{"compound": "tetragonal CdGa2Te4", "space_group": "P-42m", "method": "r²SCAN", "remark": "doubtful", "total (electronic + ionic) dielectric constant": 12}
{"compound": "LiAg3TiSe2S2", "space_group": "Cmm2", "method": "r²SCAN", "total (electronic + ionic) dielectric constant": 17}